* gaseous SnH(NMe2), name: (dimethylamido)hydridotin: r2SCAN-D4//ωB97X-D3(BJ) (remark: not checked against measurements) vertical ionization energy 8.24 eV, adiabatic ionization energy 7.60 eV, vertical electron affinity 0.49 eV, adiabatic electron affinity 0.71 eV, anion vertical detachment energy 0.87 eV
* gaseous GeCl(OEt), name: chloro(ethoxo)germanium: ωB97M-V//ωB97X-D3(BJ) (remark: not checked against measurements) vertical ionization energy 10.22 eV, adiabatic ionization energy 9.55 eV, vertical electron affinity 0.40 eV, adiabatic electron affinity 0.77 eV, anion vertical detachment energy 1.19 eV
* gaseous MoCl(NCMe)2, name: bis(acetonitrile)chloromolybdenum: B2GP-PLYP-D3(BJ)//ωB97X-D3(BJ) (remark: not checked against measurements) vertical ionization energy 6.14 eV, adiabatic ionization energy 5.02 eV, adiabatic electron affinity (the anion is rearranged) 2.07 eV, anion vertical detachment energy (the anion is rearranged) 2.11 eV
* gaseous SiCl2(NHMe2), name: dichloro(dimethylamine)silicon: CCSD(T)//ωB97X-D3(BJ) (remark: not checked against measurements) vertical ionization energy 8.35 eV, adiabatic ionization energy 7.48 eV, adiabatic electron affinity (the anion is in loosely held pieces) 0.37 eV, anion vertical detachment energy (the anion is in loosely held pieces) 2.60 eV
* gaseous CoMe2, name: dimethylcobalt: ωB97M-V//ωB97X-D3(BJ) (remark: not checked against measurements; spin-contaminated; not a one-electron transition, so may not be a spectrum's first strong band) vertical ionization energy 8.80 eV
* gaseous Ru(allyl)(CO)3, name: (allyl)tricarbonylruthenium: ωB97M-V//ωB97X-D3(BJ) (remark: not checked against measurements) vertical ionization energy 7.27 eV, adiabatic ionization energy 6.64 eV, vertical electron affinity 1.46 eV, adiabatic electron affinity 1.90 eV, anion vertical detachment energy 2.58 eV
* gaseous LuCl, name: lutetium monochloride: B2GP-PLYP-D3(BJ)//ωB97X-D3(BJ) (remark: not checked against measurements) vertical ionization energy 7.07 eV, adiabatic ionization energy 7.03 eV
* gaseous TeHEt, name: ethylhydridotellurium: PBE0-D3(BJ)//ωB97X-D3(BJ) (remark: not checked against measurements) vertical ionization energy 8.19 eV, adiabatic ionization energy 8.16 eV, adiabatic electron affinity (the anion is in loosely held pieces) 0.03 eV, anion vertical detachment energy (the anion is in loosely held pieces) 2.10 eV
* gaseous Mo(N2), name: (dinitrogen)molybdenum: PBE0-D3(BJ)//ωB97X-D3(BJ) vertical ionization energy 7.14 eV
* gaseous MoO(Me-amd)2, name: bis(N,N'-dimethylacetamidinato)oxomolybdenum: B2GP-PLYP-D3(BJ)//ωB97X-D3(BJ) (remark: not checked against measurements) vertical ionization energy 5.65 eV, adiabatic ionization energy 5.52 eV
* gaseous GeHMeCl2, name: dichloro(methyl)germane: ωB97M-V//ωB97X-D3(BJ) (remark: not checked against measurements) vertical ionization energy 11.05 eV, adiabatic ionization energy 10.56 eV, adiabatic electron affinity 0.79 eV, anion vertical detachment energy 2.84 eV
* gaseous Zr(CH2SiMe3)Cl3, name: trichloro(trimethylsilylmethyl)zirconium: ωB97M-V//ωB97X-D3(BJ) (remark: not checked against measurements) vertical ionization energy 9.71 eV, adiabatic ionization energy (the cation is rearranged) 8.91 eV, vertical electron affinity 0.72 eV, adiabatic electron affinity 1.33 eV, anion vertical detachment energy 1.92 eV
* gaseous ZrF4(NH3), name: amminetetrafluorozirconium: PBE0-D3(BJ)//ωB97X-D3(BJ) (remark: not checked against measurements) vertical ionization energy 12.52 eV, adiabatic ionization energy (the cation is in loosely held pieces) 10.25 eV
* gaseous CoClBr, name: bromochlorocobalt: B2GP-PLYP-D3(BJ)//ωB97X-D3(BJ) (remark: not checked against measurements) vertical ionization energy 10.74 eV, adiabatic ionization energy 10.71 eV, vertical electron affinity 2.78 eV, adiabatic electron affinity 2.81 eV, anion vertical detachment energy 2.91 eV
* gaseous La(SH), name: (sulfanyl)lanthanum: r2SCAN-D4//ωB97X-D3(BJ) (remark: not checked against measurements; not a one-electron transition, so may not be a spectrum's first strong band) vertical ionization energy 5.60 eV
* gaseous ZrMe3, name: trimethylzirconium: r2SCAN-D4//ωB97X-D3(BJ) (remark: not checked against measurements) vertical ionization energy 6.48 eV, adiabatic ionization energy 6.27 eV, vertical electron affinity 0.25 eV, adiabatic electron affinity 0.35 eV, anion vertical detachment energy 0.36 eV
* gaseous TaCl4(NSi2H6), name: tetrachloro(disilylamido)tantalum: r2SCAN-D4//ωB97X-D3(BJ) (remark: not checked against measurements) vertical ionization energy 9.92 eV, adiabatic ionization energy 9.05 eV, vertical electron affinity 1.80 eV, adiabatic electron affinity 2.12 eV, anion vertical detachment energy 2.42 eV
* gaseous AlEt2Cl, name: chlorodiethylaluminium: r2SCAN-D4//ωB97X-D3(BJ) (remark: this method's mean absolute error is over its lab check's limit) vertical ionization energy 8.89 eV
* gaseous W(iPr)F5, name: pentafluoro(isopropyl)tungsten: B2GP-PLYP-D3(BJ)//ωB97X-D3(BJ) (remark: not checked against measurements) vertical ionization energy 10.61 eV, vertical electron affinity 2.04 eV, adiabatic electron affinity 2.68 eV, anion vertical detachment energy 3.21 eV
* gaseous AlMe2(CF3), name: dimethyl(trifluoromethyl)aluminium: CCSD(T)//ωB97X-D3(BJ) vertical ionization energy 10.79 eV, adiabatic ionization energy 9.54 eV
* gaseous ReMe, name: methylrhenium: CCSD(T)//ωB97X-D3(BJ) vertical ionization energy 7.09 eV
* gaseous Y(vinyl)Cl2, name: dichloro(vinyl)yttrium: r2SCAN-D4//ωB97X-D3(BJ) (remark: not checked against measurements) vertical ionization energy 9.51 eV, adiabatic ionization energy (the cation is rearranged) 8.48 eV, vertical electron affinity 0.92 eV, adiabatic electron affinity 1.16 eV, anion vertical detachment energy 1.35 eV
* gaseous ZnCl2(PH3), name: dichloro(phosphine)zinc: CCSD(T)//ωB97X-D3(BJ) (remark: not checked against measurements) vertical ionization energy 10.56 eV, adiabatic electron affinity (the anion is in loosely held pieces) 0.81 eV, anion vertical detachment energy (the anion is in loosely held pieces) 2.51 eV
* gaseous Al(vinyl)Cl, name: chloro(vinyl)aluminium: CCSD(T)//ωB97X-D3(BJ) (remark: not checked against measurements) vertical ionization energy 7.85 eV, adiabatic ionization energy 6.99 eV, vertical electron affinity 1.24 eV, adiabatic electron affinity 1.73 eV, anion vertical detachment energy 2.13 eV
* gaseous AuMe(C2H4), name: (ethylene)(methyl)gold: CCSD(T)//ωB97X-D3(BJ) (remark: not checked against measurements) vertical ionization energy 8.91 eV, adiabatic ionization energy 8.67 eV, adiabatic electron affinity 0.12 eV, anion vertical detachment energy 1.23 eV
* gaseous InBr3, name: indium tribromide: PBE0-D3(BJ)//ωB97X-D3(BJ) (remark: not checked against measurements) vertical ionization energy 10.40 eV, adiabatic ionization energy 10.02 eV, vertical electron affinity 1.31 eV, adiabatic electron affinity 2.45 eV, anion vertical detachment energy 3.32 eV
* gaseous ZrCl2(NH2), name: amidodichlorozirconium: r2SCAN-D4//ωB97X-D3(BJ) (remark: not checked against measurements) vertical ionization energy 7.24 eV, adiabatic ionization energy 7.09 eV, vertical electron affinity 0.56 eV, adiabatic electron affinity 0.80 eV, anion vertical detachment energy 1.03 eV
* gaseous AlCl(OSiH3), name: chloro(siloxo)aluminium: ωB97M-V//ωB97X-D3(BJ) (remark: not checked against measurements) vertical ionization energy 8.46 eV, adiabatic ionization energy 7.35 eV, vertical electron affinity 1.68 eV, adiabatic electron affinity 2.25 eV, anion vertical detachment energy 2.83 eV
* gaseous RuOI, name: iodooxoruthenium: CCSD(T)//ωB97X-D3(BJ) (remark: not checked against measurements; a ground state's spin is unsure; lacks the spin-orbit correction) vertical ionization energy 9.13 eV
* gaseous Ru(acac)2(CO)2, name: bis(acetylacetonato)dicarbonylruthenium: PBE0-D3(BJ)//ωB97X-D3(BJ) (remark: not checked against measurements) vertical ionization energy 7.62 eV, adiabatic ionization energy 7.30 eV, adiabatic electron affinity 0.82 eV, anion vertical detachment energy 2.44 eV
* gaseous Mo(PhEt)(CO)2, name: dicarbonyl(ethylbenzene)molybdenum: r2SCAN-D4//ωB97X-D3(BJ) (remark: not checked against measurements) vertical ionization energy 6.98 eV, adiabatic ionization energy 6.78 eV, vertical electron affinity 1.07 eV, adiabatic electron affinity 1.35 eV, anion vertical detachment energy 1.48 eV
* gaseous Ga(EtCp), name: (ethylcyclopentadienyl)gallium: CCSD(T)//ωB97X-D3(BJ) (remark: not checked against measurements) vertical ionization energy 8.49 eV, adiabatic ionization energy 7.95 eV